CuAu-I ordered InGaAs2 (P-4m2), silver atom occupying a gallium lattice site, total spin moment of 0 μB in the 0 charge state and 1 μB in the -1 charge state
functional: hybrid DFT (HSE06)
remark: the spin is unsure; such values missed their lab check
free-to-bound emission linewidth at 0 K (electron capture in charge state 0): 0.07 eV

monoclinic HfO2, defect pair of a nitrogen atom occupying an oxygen lattice site and a tantalum atom occupying a hafnium lattice site, oxygen site having 3 hafnium neighbours, mean distance 2.08 Å, excess of spin-up over spin-down worth 1 μB at charge +3 and 0 μB at charge +2, charge +2 relaxed to a metastable form
functional: DFT (r2SCAN)
remark: one charge is never the lowest (negative U); the pair isn't bound at some charges; such values missed their lab check
free-to-bound emission linewidth at 0 K (electron capture in charge state +3): 0.53 eV

HfSiO4 (I41/amd), tin atom occupying a hafnium lattice site, total spin moment of 1 μB in the -1 charge state and 0 μB in the -2 charge state
functional: HISS
remark: one charge is never the lowest (negative U); such values missed their lab check
free-to-bound emission linewidth at 0 K (electron capture in charge state -1): 0.66 eV
full width at half maximum of the emission band at 0 K for hole capture at charge -2: 0.64 eV

A-La2O3, cobalt atom occupying a lanthanum lattice site, total magnetization (μB): 3 for q = -1, 2 for q = -2, metastable minimum for q = -1
functional: DFT (r2SCAN)
remark: it has rearranged away from the named sites; the host also self-traps holes; such values missed their lab check
full width at half maximum of the emission band at 0 K for hole capture at charge -2: 0.47 eV